r²SCAN+rVV10 predicts that As1 Sc1 Ti1 (space group No. 129) (remark: the magnetic order is undecided) has a highest magnetic moment on any atom of 0.40 μB, a saturation magnetization of 0.00 T, an absolute value of the spin polarization at E$_{F}$ of 0.00 % and a FM stabilisation energy against the most favourable competing order of -2 meV per magnetic atom.